First-principles data

Formula  System  Theory  Remark  Barrier along the proposed path, relative to the adsorbed reactant [eV]
MoO2Cl2* → MoO2Cl* + Cl* on Mo(110) precovered with 3.6 C2H5/nm²  1.12 nm² surface supercell  RPBE//rev-vdW-DF2  it may split as it lands; no saddle, and the path may rise further  0.12